* the second intermediate in the aqueous cleavage of the B-O bond of B(OH)2-OSi(OH)3 (a cluster model of borosilicate glass) by HF2⁻, 6 further explicit waters, etchant at 1 mol/L, associative path; at this point: adduct: ωB97M-V/SMD//B3LYP-D4 WBI of the B–O bond to the leaving group 0.51, IAO charge on the central B atom 0.96 e, leaving O atom charge (IAO) -0.79 e, Wiberg bond index of the newly formed B–F bond 0.72
* second intermediate in the aqueous cleavage of the B-O bond of BF2-OSi(OH)3 (a cluster model of borosilicate glass) by HF with H3PO4, 3 further explicit waters, etchant at 1 mol/L, its parts already together, associative path; at this point: adduct: ωB97M-V/SMD//B3LYP-D4 WBI of the B–O bond to the leaving group 0.63, IAO charge on the central B atom 1.09 e, leaving O atom charge (IAO) -0.78 e
* first transition state in the aqueous cleavage of the B-O bond of B(OH)2-OSi(OH)3 (a cluster model of borosilicate glass) by H3PO4, 1 further explicit water, etchant at 1 mol/L, associative path; at this point: B-O forms: ωB97M-V/SMD//B3LYP-D4 WBI of the B–O bond to the leaving group 0.85, IAO charge on the central B atom 0.91 e, leaving O atom charge (IAO) -0.89 e, Wiberg bond index of the forming B–O bond 0.38